DFT results

When Co(Me-amd) adsorbed on Si-terminated CoSi2(111) (Me-amd: N,N'-dimethylacetamidinate) is calculated with rev-vdW-DF2, the shortest bond from adsorbate Co to surface Si is 2.26 Å, the shortest bond from adsorbate Co to surface Co is 2.54 Å, the shortest bond from adsorbate N to surface Si is 1.83 Å, the longest C-N bond length within the adsorbate is 1.47 Å, the C-C bond length within the adsorbate is 1.50 Å and the Co-N bond length within the adsorbate is 1.90 Å.
We ran rev-vdW-DF2 on Co(CH2CHCH2)(CO)3 adsorbed on the CO-precovered (3.8 nm⁻²), Co/Si-terminated CoSi(100) surface (cell cross-section 1.56 nm^2) and found that its shortest bond from adsorbate Co to surface Si is 2.17 Å, its shortest bond from adsorbate Co to surface Co is 2.63 Å, its shortest bond from adsorbate C to surface Co is 1.83 Å, its shortest bond from adsorbate C to surface Si is 2.32 Å, its shortest bond from adsorbate O to surface Si is 1.84 Å and its longest Co-C bond length within the adsorbate is 2.23 Å.